We ran r2SCAN + Landauer transport on F at the (11-23)[1-100] symmetric tilt grain boundary in hcp Ru (substituting for Ru, 1.21 solute atoms per nm²) (remark: this method missed its lab check on pure metals' clean boundaries; may not be converged) and found that its ΔRA relative to the clean boundary is 0.050 fΩ m², its AR is 0.699 fΩ m², its average electron reflection coefficient is 54.9 % and its Landauer conductance per unit area is 0.7855 ×10¹⁵ S/m².

We ran LAK + Landauer transport on the C-doped Σ19 (116)[1-10] symmetric tilt grain boundary of bcc W (solute in interstitial positions, 3.23 per nm² of boundary area) (remark: the same calculation in r2SCAN missed its lab check on pure metals' clean boundaries; the functionals differ widely on the added resistance; may not be converged) and found that its ΔRA relative to the clean boundary is -0.39 fΩ m², its AR is 1.18 fΩ m², its average electron reflection coefficient is 47.8 % and its Landauer conductance per unit area is 0.4037 ×10¹⁵ S/m².

We ran PBEsol + Landauer transport on Ni at the Σ9 symmetric tilt GB in bcc Mo with boundary plane (221) and tilt axis [1-10] (dopant on Mo site, 1.12 dopant atoms/nm²) (remark: the same calculation in r2SCAN missed its lab check on pure metals' clean boundaries; may not be converged) and found that its ΔRA relative to the clean boundary is -0.041 fΩ m², its AR is 0.805 fΩ m², its average electron reflection coefficient is 49.9 % and its Landauer conductance per unit area is 0.6201 ×10¹⁵ S/m².

When tungsten at a Σ3 (112)[1-10] symmetrical tilt grain boundary in face-centered cubic copper (dopant on Cu site, 6.39 dopant atoms/nm²) is calculated with r2SCAN + Landauer transport (remark: this method missed its lab check on pure metals' clean boundaries; may not be converged), the ΔRA relative to the clean boundary is 0.887 fΩ m², the AR is 0.992 fΩ m², the average electron reflection coefficient is 52.8 % and the Landauer conductance per unit area is 0.5321 ×10¹⁵ S/m².

When Mn occupying the Ni sublattice at the Σ9 (221)[1-10] symmetric tilt boundary of CsCl-structured NiAl (4.06 at/nm² of solute) is calculated with r2SCAN + Landauer transport (remark: this method missed its lab check on pure metals' clean boundaries; a lower structure may exist; the functionals differ widely on the added resistance; what a magnetic solute adds depends strongly on the functional; may not be converged), the ΔRA relative to the clean boundary is 0.12 fΩ m², the AR is 1.24 fΩ m², the average electron reflection coefficient is 56.7 % and the Landauer conductance per unit area is 0.4588 ×10¹⁵ S/m².

We ran PBEsol + Landauer transport on Ti-for-Ni substitution at the (011) twin boundary of MnP-structure NiSi (3.01 at/nm² of solute) (remark: the same calculation in r2SCAN missed its lab check on pure metals' clean boundaries; the functionals differ widely on the added resistance; may not be converged) and found that its ΔRA relative to the clean boundary is -0.090 fΩ m², its AR is 1.69 fΩ m², its average electron reflection coefficient is 49.2 % and its Landauer conductance per unit area is 0.2902 ×10¹⁵ S/m².

When Sn at the Σ3 (112)[1-10] symmetric tilt grain boundary in fcc Ir (substituting for Ir, 2.76 solute atoms per nm²) is calculated with r2SCAN + Landauer transport (remark: this method missed its lab check on pure metals' clean boundaries; may not be converged), the ΔRA relative to the clean boundary is 0.161 fΩ m², the AR is 0.735 fΩ m², the average electron reflection coefficient is 59.5 % and the Landauer conductance per unit area is 0.8096 ×10¹⁵ S/m².

When Mo at the Σ11 (113)[1-10] symmetric tilt grain boundary in fcc Rh (substituting for Rh, 2.78 solute atoms per nm²) is calculated with PBEsol + Landauer transport (remark: the same calculation in r2SCAN missed its lab check on pure metals' clean boundaries; the solute hardly binds there; the solute's site lies off the boundary plane; may not be converged), the ΔRA relative to the clean boundary is 0.089 fΩ m², the AR is 0.291 fΩ m², the average electron reflection coefficient is 40.5 % and the Landauer conductance per unit area is 1.394 ×10¹⁵ S/m².